| compound | symmetry | method | bulk elastic modulus [GPa] | experiment |
|---|---|---|---|---|
| CoMo<sub>6</sub>Te<sub>6</sub> | C2/m | r2SCAN+rVV10 | 39 | - |
| MnCr<sub>2</sub>VTe<sub>6</sub> | R-3 | r²SCAN | 41 | - |
| Fe<sub>2</sub>Co<sub>3</sub>Sb | P-3m1 | r²SCAN | 168 | - |
| InWN3 | R-3m | r²SCAN | 93 | - |
| KCuO<sub>2</sub> | Fd-3m | r2SCAN+U | 111 | - |
| VPdAu | Imm2 | LDA | 233 | - |
| VO2F | P1 | r²SCAN | 31 | - |
| Cu<sub>3</sub>FeGaRh<sub>3</sub>O<sub>9</sub> | P3m1 | r2SCAN+U | 192 | - |
| BiRuO4 | P21 | r²SCAN | 130 | - |
| Co<sub>8</sub>NiPd | P4/m | r²SCAN | 194 | - |
| Mn2Ga2C | P63/mmc | r²SCAN | 118 | - |
| rocksalt ThN | - | r²SCAN | 186 | bulk modulus = 175 GPa (298 K) |
| magnesite (MgCO<sub>3</sub>) | R-3c | r2SCAN+rVV10 | 122 | bulk modulus = 112 GPa (magnesite, isothermal) |
| CsMn<sub>4</sub>NCl<sub>6</sub> | F-43m | r2SCAN+U+rVV10 | 31 | - |
| Mg<sub>2</sub>SiO<sub>4</sub> | P-3m1 | r²SCAN | 125 | Mg2SiO4 (forsterite, Pnma): bulk modulus = 128 GPa (ultrasonic) |
| SrMnRuO<sub>5</sub> | C2 | r²SCAN | 87 | - |